acetylacetone (enol) adsorbed on bare Si(100), with buckled dimers (p(2×2)), coverage 0.85 per nm², reacted: split into C5H7O (on Si) and OH (on Si), 1 C-O bond opened | ωB97M-V//r2SCAN+rVV10 (remark: the same calculation in r2SCAN+rVV10 missed its lab check; other products may be lower) | E_ads for reactive adsorption from the gas phase (negative if exothermic): -3.72 eV